Computed values

formula	symmetry	system	theory	result
monoclinic GaIn3SbAs3	#6	-	HISS+SOC	reciprocal of the direction-averaged inverse hole effective mass 0.119 m_0
RbLiCl2	Cmcm	(100) surface, 6.1 Å film	HSEsol	ionization potential 7.0 eV